Simulation summary

compound	symmetry	case	functional	remark	result
Cu(CF3C(O)CC(CF3)O)(cod) adsorbed on Al/Cu-terminated η2-CuAl(001) (axes b < c < a)	-	cod: 1,5-cyclooctadiene	r2SCAN+rVV10//rev-vdW-DF2	the same calculation in rev-vdW-DF2 missed its lab check; some starts fell apart, so it may be short-lived	formation energy (against Cu(s), CH4(g), H2O(g), HF(g) and H2(g)) 17.31 eV
gas-phase formation of AlH(CH3S)(CH3) and CH4 from AlH(CH3)2 and CH3SH by protonolysis	-	-	CCSD(T)//ωB97X-D3(BJ)	the same calculation in ωB97M-V missed its lab check on activation energies	activation enthalpy at 298 K (from separated reactants, singlet path) 17.5 kJ/mol
bare Ta(110) slab	-	C atom (bonded to 2 H, C and S) of intact adsorbed EtSH, adsorbed at a surface density of 0.81 × 10¹⁴ per cm²	r2SCAN ΔSCF on r2SCAN+rVV10 geometries	not checked against measurements; at best metastable, as a reacted form is lower	core-level C 1s binding-energy shift (relative to C bonded to 2 H, C and S in gaseous EtSH, after adding the adsorbate-free surface's work function) -1.76 eV; initial-state part of the C 1s shift (relative to C bonded to 2 H, C and S in gaseous EtSH, after adding the adsorbate-free surface's work function) 1.21 eV; final-state (screening) part of the C 1s shift (relative to C bonded to 2 H, C and S in gaseous EtSH, after adding the adsorbate-free surface's work function) -2.97 eV
clean m-ZrO2(-111)	-	ligand transfer O* + SiF4 → O-SiF3* + F*, which hands F to a top Zr atom (originally bonded to 6 O), cell area 1.33 nm²	r2SCAN+rVV10	not checked against measurements	adsorption energy before reaction (negative if bound) -2.00 eV; reaction energy (from the separated reactants to the product) -2.12 eV
amorphous Ga2O3	-	O atom (bonded to 3 Ga; 3.69 Å from the defect) at interstitial H (charge +1; as a hydroxyl; nearest metals Ga at 2.4 Å, Ga at 2.5 Å, Ga at 2.5 Å, Ga at 2.6 Å and Ga at 3.0 Å)	r2SCAN	not checked against measurements; a learned potential made the glass; without the cell's charged background, about 0.2 eV higher per unit of positive charge; with the core hole its sign may differ	initial-state O 1s binding-energy shift (relative to its element's mean in the defect-free film) 0.25 eV; initial-state O 1s binding-energy shift (relative to the same atom without the defect) 0.07 eV
bare Cu(100) slab	-	C atom (in C5H5Mg; bonded to H, 2 C and Mg; one of 5 alike) of reacted MgCp2 (split into C5H5Mg (on Cu) and C5H5 (on Cu)), adsorbed at a surface density of 0.99 × 10¹⁴ per cm²	PBEsol ΔSCF on r2SCAN+rVV10 geometries	its lab check passed, but had no case like this; other products may be lower; a charge-transfer final state, so the main line may lie higher	core-level C 1s binding energy (from the Fermi level, calibrated to one measured line) 284.50 eV
the aqueous cleavage of the Si-Si bond of SiH(OSiH3)(SiH3)-SiH3 (a cluster model of silicon's native oxide) by water (helped by NH3)	-	3 further explicit waters, etchant at 1 mol/L, associative path	PBE0-D3(BJ)/SMD//B3LYP-D4	this method missed its lab check	Gibbs energy of the product complex relative to the separated reactants (25 °C) -62.5 kJ/mol
4H-SiC	P63mc, hexagonal	complex formed by Ga at the Si position and Cl at the C position, 4H polytype, charge -1, spin 1/2, on the hexagonal site of C and the hexagonal site of Si, about C1 symmetry, nucleus: Cl with 2 Si at 2.15 to 2.45 Å and 1 Ga at 2.32 Å, part of the defect, 2.45 Å from the atom with the most spin	HSE06	the isotropic part lacks core polarization; in a test radical the isotropic part was over 25% off the all-electron value	isotropic ³⁵Cl hyperfine coupling a 18.2 MHz; axial ³⁵Cl hyperfine coupling b (A∥ = a + 2b) 2.69 MHz
CH3 adsorbed on Si-terminated tetragonal MoSi2(112) precovered with 12.1 O per nm²	-	1.24 nm² cell	rev-vdW-DF2	this method missed its lab check on clean surfaces; the surface itself rearranges; the layer rearranges into a higher form than its reference, and a lower one may exist; the layer has a lower arrangement that the search missed; may include a further rebuilding of the surface	adsorption energy (negative if bound) -3.23 eV; change in adsorption energy from the clean surface (positive if weaker) -0.39 eV
amorphous SiCN:H dielectric whose H atomic fraction is 21% (represented by Si46N32C26H28)	-	reaction Si-H + HBr → Si-Br + H2 of one molecule with one Si-H bond, d(Si–H) = 1.49 Å at one site picked for a low product energy, attacked Si coordination 1 H + 2 N + 1 C, leaving H coordination 1 Si	PBE0-D3(BJ) on r2SCAN+rVV10 geometries	the same calculation in r2SCAN+rVV10 missed its lab check on reaction energies; the glass is a bond-switching model; this glass's gap and easiest reactions may be those of defects	reaction energy (from the free gas and the empty glass, with the by-product removed to the gas, negative if favourable) -1.25 eV
Si dangling bond (backed by two C and one N) with added SH near the interface of nitrided SiO2 on 4H-SiC(11-20)	-	0.7 Å from interface 1, 4H-SiC side	HISS	one site in one model; the site was built around H, so may be tight; a lower structure may be missing; its depth differs with its charge; not checked against measurements	binding energy (positive if bound) relative to a free SH radical (charge 0 before and after) 3.34 eV; binding energy (positive if bound) relative to a free SH radical (Fermi level at the VBM of 4H-SiC) 1.70 eV; binding energy (positive if bound) relative to a free SH radical (Fermi level at mid-gap of 4H-SiC) 3.34 eV; binding energy (positive if bound) relative to a free SH radical (Fermi level at the CBM of 4H-SiC) 2.88 eV
O interstitial near the SiO2/Si3N4 interface	-	5.8 Å into the amorphous SiO2 from interface 1, bonded to 1 O + 1 Si at charge 0, bonded to 2 Si at charge -2, Fermi level at the VBM of amorphous Si3N4, against O2 molecules	r2SCAN	one site in one model; not checked against measurements	formation energy (charge 0) 1.68 eV
melt-quenched amorphous InGaZnO4 (quench rate 270 K/ps)	-	Zn atom (bonded to 4 O; 2.34 Å from the defect) at interstitial H (charge -1; as a hydroxyl; nearest metals Zn at 2.3 Å, Zn at 2.4 Å, In at 3.0 Å, Ga at 3.0 Å and In at 3.0 Å)	LAK on r2SCAN geometries	such values missed their lab check; a learned potential made the glass; metals trap two of the electrons, and in HSE06 such forms are almost never as stable as charge +1	quadrupole coupling C_Q of ⁶⁷Zn 22.0 MHz
amorphous indium zinc oxide with an atomic In:Zn ratio of 1:5	-	Zn atom (bonded to 4 O; 2.42 Å from the defect) at interstitial H (charge -1; as a hydroxyl; nearest metals Zn at 2.2 Å, Zn at 2.3 Å, Zn at 2.4 Å, Zn at 2.4 Å and Zn at 2.5 Å)	LAK on r2SCAN geometries	such values missed their lab check; a learned potential made the glass; metals trap two of the electrons, and in HSE06 such forms are almost never as stable as charge +1; includes a lasting rearrangement of the glass; the sign means little, as η is near 1	quadrupole coupling C_Q of ⁶⁷Zn 9.3 MHz
first intermediate along the water-hydrolysis pathway of the Si-O bond of Si(OH)3-OSi(OSiH3)3 (SiO2 cluster) in aqueous solution	-	3 further explicit waters, in pure water, associative path; at this point: adduct	ωB97M-V/SMD//B3LYP-D4	-	Si-O Wiberg bond order (bond to the leaving group) 0.59; intrinsic atomic orbital charge on the central Si 1.88 e; intrinsic atomic orbital charge on the leaving O -1.03 e
atomic N adsorbed on Ge(111), with one Cl on each top Ge atom	-	adsorbate surface density 0.80 × 10¹⁸ m⁻²	ωB97M-V//r2SCAN+rVV10	not checked against measurements; a bond of the surface opens	adsorption energy (negative if bound) -2.56 eV; adsorption energy (against half a free N2 molecule) 2.45 eV